LC-ωPBE-D3(BJ)/SMD//B3LYP-D4 gives the aqueous cleavage of the Si-C bond of SiF3-CH3 (a cluster model of a low-k organosilicate) by water (1 further explicit water, in pure water, an alternative to the lowest path found, associative path) (remark: this method missed its lab check; a structure keeps a stray imaginary mode) an activation free energy at 25 °C (largest rise from the reactants or any earlier minimum) of 161.0 kJ mol⁻¹.

HSE06 on r2SCAN geometries gives an In atom (bonded to 5 O at 2.10 to 2.22 Å) in amorphous 2:3:1 indium-gallium-zinc oxide (melt-quench model no. 7, without defects) (remark: such values missed their lab check, which had only other elements; a learned potential made the glass) a ¹¹⁵In quadrupole coupling C_Q (eQV_zz/h) of 197 MHz.

r2SCAN ΔSCF predicts that Ti on Si's site next to interstitial O in 4H-SiC (P63mc) (4H polytype, charge 0, on the C site with 4 Si at 1.88 to 1.90 Å and the Si site with 4 C at 1.88 to 1.89 Å, atom: O with 1 C at 1.41 Å, 1 Si at 1.62 Å and 1 Ti at 1.91 Å, part of the defect) (remark: such values missed their lab check) has a ΔE_B(O 1s) relative to O_C (q = +2) of -1.53 eV, an initial-state contribution to the O 1s core-level shift relative to substitutional O on the C site in charge state +2 of -2.28 eV and an O 1s XPS shift due to final-state effects (referenced to oxygen substituting for carbon in the +2 charge state) of 0.75 eV.

r2SCAN on HSE06 geometries gives O-site C neighboring Hf-site Si (C_O–Si_Hf) in HfO2 (Pca21, #29) (charge -1, spin 1/2, on the O site with 4 Hf at a mean 2.18 Å, about C1 symmetry, nucleus: Hf with 6 O at 2.04 to 2.25 Å and 1 C at 2.32 Å, 2.32 Å from the atom with the most spin) (remark: this charge is never the stable one; the electron may be partly the host's own; the isotropic part lacks core polarization) a ¹⁷⁷Hf isotropic hyperfine parameter a_iso of 34.5 MHz and a ¹⁷⁷Hf anisotropic hyperfine parameter b (A∥ = a + 2b) of 5.50 MHz.

r2SCAN+rVV10 gives the band of the C-C stretch of CH bonded to two C and Ru (mixed with the bend of CH bonded to two C and Ru; the higher in wavenumber of 2 such; one mode per cell) at the reacting site before the step C5H5* + H* → CpH (earlier: CpH dissociates at a bond to H) on bare Ru(0001) (1.0 nm² cell) (remark: such values missed their lab check in r2SCAN+rVV10) a ν̃_harm of 1312 cm⁻¹.

HSE06-D3(BJ)//r2SCAN+rVV10 gives the etch step (*CH2)SiF(CH3)2 + HF(g) + H2O(g) → *CH3 + H2O(g) + SiF2(CH3)2(g) (HF breaking the last Si-C back bond, with H2O as the proton's relay) on (101)-oriented α-cristobalite SiO2 with 4.9 single surface silanol groups per square nanometer (computational cell spanning 1.63 nm² in the surface plane) a position of the slab's lowest empty electronic level after the step and loss of any gaseous product (vacuum level set to zero) of -1.32 eV.

DFT-r2SCAN predicts that an O atom (bonded to 3 In and 1 Zn; 2.70 Å from the defect) at interstitial H (charge +1; as a hydroxyl; nearest metals In at 2.6 Å, Ga at 2.7 Å, In at 2.7 Å, In at 2.8 Å and In at 2.8 Å) in amorphous 3:1:1 indium-gallium-zinc oxide (remark: not checked against measurements; a learned potential made the glass; without the cell's charged background, about 0.2 eV higher per unit of positive charge; with the core hole its sign may differ) has an initial-state contribution to the O 1s binding energy shift from the average over O atoms in the defect-free film of 0.29 eV and an initial-state contribution to the O 1s binding energy shift, referenced to the same atom with no defect present of 0.13 eV.

r2SCAN+rVV10 + harmonic transition-state theory on rescaled r2SCAN geometries and vibrations predicts that Cl diffusing interstitially in RuO2 (P42/mnm, #136) (parallel to [001], the direction of highest diffusivity, in 1 bar HCl + 1 bar H2, treated as a dilute solid solution with no compound phases, at equilibrium Cl replaces one O and pushes it off its site) (remark: not checked against measurements; run without spin, though r2SCAN would give the crystal moments; one saddle of the network is mostly a move of host atoms, with an assumed prefactor; an unconverged hop may be higher; reaching this path from the most stable site may cost more) has a base-10 logarithm of the permeability in atoms per meter per second at 100 °C of -75.8, a base-10 logarithm of the permeability in atoms per meter per second at 400 °C of -34.5 and a base-10 logarithm of the permeability in atoms per meter per second at 800 °C of -15.3.

HSE06-D3(BJ)//r2SCAN+rVV10 predicts that the etch step (*Ge)3GeH + MeOH(g) → (*Ge)3Ge(OCH3) + H2(g) (MeOH replacing H) on H-terminated Ge(111) (one H per surface Ge atom) (computational cell spanning 1.25 nm² in the surface plane) (remark: its k-points omit Γ, so the gap may be too wide) has a calculated E_gap (thin slab, incl. surface states, before reaction) of 1.82 eV, a pre-reaction highest occupied energy level of the slab with respect to vacuum of -4.87 eV, a vacuum-aligned LUMO level of the starting slab of -3.05 eV, a calculated E_g of the thin slab at the TS, surface states included of 1.82 eV, a calculated electronic band gap of the thin slab model at the end of the step, including surface states, with any evolved gas removed of 1.82 eV and a highest occupied energy level of the slab relative to vacuum after the reaction step and removal of any gaseous product of -4.86 eV.

B3LYP-D4/C-PCM predicts that the aqueous-phase cleavage of the Si-O bond joining Si(CH3)2(OH) and OSi(OH)3 in a cluster model of a low-k organosilicate by HO2⁻ whose O-O bond is not broken (3 additional explicit water molecules, 1 M etchant, associative mechanism) (remark: this method missed its lab check) has an increase in Gibbs energy at 25 °C across the pair of points setting the barrier in ωB97M-V of 81.9 kJ mol⁻¹.

rev-vdW-DF2 gives the reaction CF3C(O)2CHC(CF3)O* → CHC(CF3)O* + CF3C(O)O* on Rh(100) a C–C distance at the transition state (breaking bond) of 2.13 Å, an imaginary frequency of the transition state (magnitude, rigid slab) of 469 cm⁻¹, a net Bader charge of the adsorbate at the transition state of -1.45 e and a ΔE_ZPE‡ for the forward reaction of -0.07 eV.

r2SCAN on HSE06 geometries predicts that O-site F neighboring a vacancy on the O sublattice (F_O–V_O) in zircon (ZrSiO4) (charge -2, spin 1/2, about Cs symmetry, nucleus: Zr with 7 O at 2.23 to 2.79 Å and 1 Si at 2.52 Å, with the most spin) (remark: hardly checked against measurements for such a metal; the orbital term is left out, and may be large; the isotropic part lacks core polarization; in a test radical the isotropic part was over 25% off the all-electron value) has a b(⁹¹Zr) (axial hf coupling, A∥ = a + 2b) of 14.6 MHz.